[rev-vdW-DF2] Si(100)-(2×1) surface made up of H–Si–Si–OH dimers with all OH groups on one side of the row, band of the symmetric Hf-O stretch of O bonded to Hf and Si (mixed with the Si-O stretch of O bonded to Hf and Si; one mode per cell) at the reacting site after the step O-H* + O-HfCl3* → (O)2HfCl2* + HCl (earlier: HfCl4 binds at O-H and loses Cl as HCl), 1.2 nm² surface cell (remark: not checked against measurements; the product may have lower forms): per-cell infrared absorption intensity for light polarized normal to the surface = 0.0 km/mol
[RPBE//rev-vdW-DF2] surface reaction SiH2I(a) → SiH2(a) + I(a) on the Si termination of HfSi(210) (unit cell axes b < c < a): Ea from the adsorbed reactant = 0.00 eV
[a mean-field microkinetic model on optB88-vdW//rev-vdW-DF2 (worse than guessing on published processes)] plasma-free ALD of W metal on W(110) by successive pulses of W(CO)6, NH3 and H2, doses: 10 Pa for 2 s then 100 Pa for 10 s then 100 Pa for 10 s, with 5 s purges (remark: this model missed its lab check; the model has no sink for the precursor's carbon, so any that stays limits growth; saturation is unsure, as dense layers rebuild the surface; no growth of W; that may be false, as this functional puts deposition too far uphill): net GPC (W, 200 °C) = 0.00 atoms/nm², net GPC (W, 300 °C) = 0.00 atoms/nm²
[r2SCAN-D4/SMD//B3LYP-D4] cleavage of the Hf–O bond by aqueous OH⁻ in the Hf(OH)3-OHf(OH)3 cluster model of HfO2, 4 additional explicit water molecules, 1 M etchant, hydrolysis (remark: this method missed its lab check; the change with temperature is unreliable; the metal has fewer neighbors than in many solids, so may react far more easily than its film; the metal may hold too few waters; ωB97M-V's barriers on metals are below measured ones; forms with a further bridge, which can be much lower, were left out): per-bond log10 TST rate (rate in s⁻¹) for 1 M etchant at T = 80 °C = 4.7